First-principles data

missing O atom near the interface of amorphous SiO2 with amorphous InGaZnO4, atomistic model 2, site in the amorphous InGaZnO4 film, 3.2 Å off interface 1, bonds to 2 gallium and 1 zinc / TASK (remark: one site in one model; a metastable level in HSE06; the glass itself may hold the carrier; a nearby site is lower; a lower state of another sort isn't counted; not converged with the cell's size; a lower structure may be missing; the same calculation in HSE06 missed its lab check) / (+2/+1) charge transition level above the a-InGaZnO4 VBM: 1.82 eV
unsupported monoclinic θ-Al2O3(100) film (C2/m, 6 cation layers), indexed using lattice parameters 11.8, 2.9 and 5.6 Å, 2×1 simulation cell, 3 HF per 33 Å² added to each of the two surfaces / one-shot HSE06 on r2SCAN+rVV10 orbitals and geometries (remark: not checked against measurements) / E_surf (mean of both faces, relative to the crystal and free HF at 0 K): -0.66 J/m^2 / energy relative to bulk corundum (α phase, R-3c) and isolated HF at 0 K: -65.8 meV per cation / energy of the crystal that it was cut from relative to the bulk α (corundum, R-3c) phase: 45.1 meV per cation / E_ads per HF on the clean slab (negative if exothermic): -0.902 eV
CHC_ads on iridium (111) / r2SCAN+rVV10//rev-vdW-DF2 (remark: the same calculation in rev-vdW-DF2 missed its lab check) / reaction energy of formation from gaseous CH4 and gaseous H2: 2.61 eV
two CsCl-type IrAl(110) electrodes joined by 3.2 O atoms per nm², listed in order from bottom to top, close-packed rows aligned in plane / PBEsol + Landauer transport (remark: the same calculation in r2SCAN missed its lab check on sharp joins of pure metals; an idealized interface) / area-normalized resistance: 4.69 fΩ m² / mean probability of electron backscattering at the interface: 60.1 % / conductance per area from the Landauer formula: 0.1282 ×10¹⁵ S/m²
pristine p(2×2)-reconstructed Si(100) with buckled dimers, C atom (bonded to H, N and C; one of 2 alike) of intact adsorbed pyridine, coverage 0.85 × 10¹⁴ cm⁻² / r2SCAN ΔSCF on r2SCAN+rVV10 geometries (remark: less sure, as electrons probably drifted into a level that the hole pulls down) / C 1s binding energy (referenced to the vacuum level of the adsorbate-free surface, calibrated to one measured line): 290.89 eV
reaction PtCl2(CO)2(g) + 2/3 Si3H8(g) → PtSi(s) + SiCl2(g) + 2 CO(g) + 8/3 H2(g) / optB88-vdW//rev-vdW-DF2 (remark: this method missed its lab check, putting depositions too far uphill) / ZPE-uncorrected reaction energy (electronic energies only): -0.58 eV / thermodynamic driving force as ΔG of reaction at 200 °C, each gas at 1 bar: -3.16 eV / thermodynamic driving force as ΔG of reaction at 300 °C, each gas at 1 bar: -3.64 eV / thermodynamic driving force as ΔG of reaction at 400 °C, each gas at 1 bar: -4.12 eV
clean Ru(0001) surface, reaction Ru(tmm)(CO)3 → C7H5O3Ru* + H* (by C-H scission; Ru(tmm)(CO)3 = tricarbonyl(trimethylenemethane)ruthenium) at a full inhibitor layer of pivalic acid (bound by tBuCOOH → C5H9O2* + ½ H2; 3.8 per nm²), surface cell area 1.57 nm², p = 10 Pa / transition-state theory on optB88-vdW//r2SCAN+rVV10 (remark: not checked against measurements; assumes that the H is carried off; from a constrained structure, not a true saddle; the inhibitors move aside, over an unknown barrier; the top may be a constrained point on the way into the layer; with estimated vibrations) / log10 of the net rate per site in s⁻¹ at 150 °C, ignoring competing reactions: -16.7 / log10 of the net rate per site in s⁻¹ at 250 °C, ignoring competing reactions: -13.8 / log10 of the net rate per site in s⁻¹ at 350 °C, ignoring competing reactions: -11.9
silanol-terminated SiO2 (α-cristobalite, (101) face) with 4.9 single ≡Si–OH sites per nm², Hf atom (in C9H23HfN3; bonded to 3 N, and to 2 O of the surface) of the adsorbed product of the step O-Hf(NEtMe)3* + H → O-Hf(NEtMe)2(NMeCHMe)* + H2 (earlier: Hf(NEtMe)4 binds at O-H and loses NEtMe as HNEtMe), coverage 0.61 × 10¹⁴ cm⁻² / HSE06 ΔSCF on r2SCAN+rVV10 geometries (remark: not checked against measurements; the product may have lower forms; less sure for a transition metal in a compound) / chemical shift of the Hf 4f7/2 binding energy relative to hafnium bonded to 4 nitrogen atoms in gaseous tetrakis(ethylmethylamido)hafnium: 0.46 eV